DFT results

With r²SCAN, we obtain for Sr2Rh5B4 (strontium rhodium boride) (Fmmm, no. 69) an a-axis resistivity at room temperature of 44 μΩ-cm, a ρ_b(300 K) of 45 μΩ-cm and a resistivity ρ_c at room temperature of 46 μΩ-cm.
With r²SCAN, we obtain for Mg2GeSiN4 (Pmn21) (at 600 K) an a-axis phonon thermal conductivity κ_ph of 32 W/(m K), a lattice thermal conductivity along [010] of 19 W/(m K) and a lattice thermal conductivity along [001] of 30 W/(m K).
Calculations on Bi2TeS2 (R3m, no. 160) with r²SCAN+SOC (remark: The undoped crystal's own electrons and holes change the coefficient by 10 μV/K or more up to 10¹⁸ per cm³ at 300 K, up to 10¹⁹ at 600 K and up to 10²⁰ at 900 K, and the second set's often at heavier doping and lower temperature too. Those values, of which some even have their sign reversed, hang on the gap, and on giving electrons and holes the same relaxation time. r2SCAN usually makes a gap too narrow. HSE06 gives these bands a gap of 0.31 eV) yield an intrinsic carrier concentration at room temperature of 1.2e+17 per cm³, an intrinsic carrier concentration at 600 K of 3.4e+18 per cm³ and an intrinsic carrier concentration at 900 K of 1.5e+19 per cm³.
Calculations on conduction electrons in Ba2CaGa2As4 (barium calcium gallium arsenide) (C2/m, no. 12) with HSE06+SOC yield a maximum power factor per unit relaxation time (PF/τ) at room temperature of 10 ×10¹⁰ W/(m K² s), a maximum power factor per unit relaxation time (PF/τ) at 600 K of 26 ×10¹⁰ W/(m K² s) and a maximum power factor per unit relaxation time (PF/τ) at 900 K of 37 ×10¹⁰ W/(m K² s).
With r²SCAN and r²SCAN+rVV10, we obtain for Cd4Te3Se (Pmm2) (remark: signs depend on the cell's orientation) an EO coefficient r42 of 5.24 pm/V, an EO coefficient r23 of 5.08 pm/V, an EO coefficient r51 of -5.08 pm/V, an EO coefficient r13 of -5.06 pm/V and an EO coefficient r33 of -0.06 pm/V.
With r²SCAN, we obtain for EuHBr (P4/nmm) (at 300 K) a median free path ℓ of the phonons that carry heat of 12 nm, a κ-weighted median phonon speed of 1.6 km s⁻¹ and a thermal-conductivity-weighted median phonon lifetime of 7.5 ps.
Calculations on Y(CO3)2 (I-42d, no. 122) with r²SCAN (remark: has imaginary modes; without LO-TO splitting) yield a maximum zone-center phonon frequency (no LO-TO splitting) of 1414 1/cm.
Calculations on Sr3(BO3)2 (R-3c) with r²SCAN yield an rms atomic displacement of strontium per Cartesian direction at 298 K of 0.094 Å, an rms atomic displacement of boron per Cartesian direction at 298 K of 0.091 Å and an rms atomic displacement of oxygen per Cartesian direction at 298 K of 0.108 Å.